{"formula": "CdMg5O6", "sg": "P-3m1", "xc": "PBEsol", "lowest ω_opt(Γ) (< 0 if imaginary) [cm⁻¹]": 85.21, "average lattice thermal conductivity at 300 K [W/m·K]": 12.17, "κL perpendicular to c at 300 K [W/m·K]": 15.03, "κL along the c axis at 300 K [W/m·K]": 6.459, "isotopically pure lattice thermal conductivity κ_pure at 300 K, averaged over x, y and z [W/m·K]": 12.80}
{"formula": "AsIn3N2", "sg": "P3m1", "xc": "PBEsol", "lowest ω_opt(Γ) (< 0 if imaginary) [cm⁻¹]": 39.99}
{"formula": "O4PtSr2", "sg": "Cmmm", "case": "constrained to the Ca2PtO4 lattice", "xc": "PBEsol", "lowest ω_opt(Γ) (< 0 if imaginary) [cm⁻¹]": 49.51}
{"formula": "Al6PSb5", "sg": "Pmm2", "xc": "PET-OMat-S (machine-learned potential)", "lowest ω_opt(Γ) (< 0 if imaginary) [cm⁻¹]": 48.72, "average lattice thermal conductivity at 300 K [W/m·K]": 19.33, "isotopically pure lattice thermal conductivity κ_pure at 300 K, averaged over x, y and z [W/m·K]": 19.61}
{"formula": "Ge3O8Si", "sg": "P2/m", "xc": "r²SCAN", "lowest ω_opt(Γ) (< 0 if imaginary) [cm⁻¹]": 170.9, "average lattice thermal conductivity at 300 K [W/m·K]": 38.51, "isotopically pure lattice thermal conductivity κ_pure at 300 K, averaged over x, y and z [W/m·K]": 40.43}
{"formula": "In4GaP5", "sg": "Imm2", "xc": "r²SCAN", "lowest ω_opt(Γ) (< 0 if imaginary) [cm⁻¹]": 58.79, "average lattice thermal conductivity at 300 K [W/m·K]": 36.12, "isotopically pure lattice thermal conductivity κ_pure at 300 K, averaged over x, y and z [W/m·K]": 36.63}
{"formula": "Ca2SnGeSe4", "sg": "P2/m", "case": "-0.75% biaxial strain in the (001) plane", "xc": "MACE-MPA-0 (machine-learned potential)", "lowest ω_opt(Γ) (< 0 if imaginary) [cm⁻¹]": -44.65}
{"formula": "O2Si", "sg": "Ibam", "case": "-1.2% uniaxial strain parallel to [100]", "xc": "r²SCAN", "lowest ω_opt(Γ) (< 0 if imaginary) [cm⁻¹]": -43.64, "orientationally averaged electronic relative permittivity εr,∞": 2.362, "orientationally averaged refractive index in the long-wavelength limit": 1.537, "measured": "unstrained O2Si (amorphous): electronic permittivity 2.25; unstrained O2Si (amorphous, fused silica glass): refractive index 1.458 (at 589 nm)"}
{"formula": "Sn3Ge8Pb", "sg": "P3m1", "xc": "LDA", "lowest ω_opt(Γ) (< 0 if imaginary) [cm⁻¹]": 28.06}
{"formula": "AuLaO3", "sg": "R-3c", "xc": "PBEsol", "lowest ω_opt(Γ) (< 0 if imaginary) [cm⁻¹]": -158.9}
{"formula": "Al5As5GaP", "sg": "P3m1", "xc": "SevenNet-l3i5 (machine-learned potential)", "lowest ω_opt(Γ) (< 0 if imaginary) [cm⁻¹]": 39.82}
{"formula": "PtV", "sg": "P4/mmm", "case": "under biaxial strain of +2% in the (001) plane", "xc": "PBEsol", "lowest ω_opt(Γ) (< 0 if imaginary) [cm⁻¹]": 169.1}